According to r2SCAN, Sc2Co3Ga [R-3m] (+0.5% uniaxial strain along [1-100]) has a density of states within about 0.2 eV of the Fermi level of 1.127 states/eV per atom, an energy relative to the unstrained cell of 0.196 meV/atom and a uniaxial stress, positive in tension of 0.931 GPa.
According to r2SCAN, PbGe2 [P-3m1, No. 164] has a density of states within about 0.2 eV of the Fermi level of 0.125 states/eV per atom.
According to SCAN, CuMoNbZr [F-43m, No. 216] has a density of states within about 0.2 eV of the Fermi level of 0.831 states/eV per atom and a mean Fermi velocity of 3.963 10⁵ m/s.
At the HISS level, Ru2Mo3Cr [R-3m, No. 166] (remark: doubtful) shows a density of states within about 0.2 eV of the Fermi level of 0.498 states/eV per atom.
According to TASK, TiGeS2Se2 [C2/m] (on the lattice of SiGeS2Se2) has a density of states within about 0.2 eV of the Fermi level of 0.179 states/eV per atom.
At the N12 level, YMgAl4 [F-43m] shows a density of states within about 0.2 eV of the Fermi level of 0.690 states/eV per atom.
At the SCAN level, GaAgSrN [P4/nmm, No. 129] shows a density of states within about 0.2 eV of the Fermi level of 0.250 states/eV per atom.
According to LDA, CoP [I41md] has a density of states within about 0.2 eV of the Fermi level of 0.819 states/eV per atom and a mean Fermi velocity of 2.838 10⁵ m/s.